Computed values

formula  symmetry  system  theory  OOH adsorption energy (RPBE) [eV]
LiMgPdGa  F-43m  (110) surface, slab: large  RPBE  1.987
InNi₂BiO₆  R3, #146  (0001) face  RPBE  3.82
Pt2Cu7  Fmmm  -  RPBE  3.63